Crystal & Space group & Theory & Result \\
\hline
KC2N2I & C2/m & r2SCAN+rVV10 & theoretical least direct gap 4.91 eV; theoretical band gap with spin-orbit coupling 4.34 eV \\
Li4Pa3S8 & C2 & HSE06 hybrid DFT & theoretical least direct gap 1.96 eV \\